Computed values

## clean Ir(111), Cl atom (in Cl2MoO; bonded to Mo) of the adsorbed product of the step MoO2Cl2 → MoOCl2* + O*, at a coverage of 0.98/nm²
RPBE ΔSCF on r²SCAN+rVV10 geometries results
remark: its lab check passed, but had no case like this; the product may have lower forms
BE(Cl 2p3/2) relative to the Fermi edge with single-line experimental calibration: 198.23 eV